Computed values

Q: What does N12 give for Cd2Pt3Si (#166) (remark: doubtful: the average over energy may be far from the value at the Fermi level itself, and can even change the other way)?
A: The density of states within about 0.4 eV of the Fermi energy is 0.275 states/eV per atom.

Task: estimate the r2SCAN result for a BeZn2SeTe2(11-20) slab (#156) (10.2 Å thick).
Answer: computed VBM–CBM gap 2.33 eV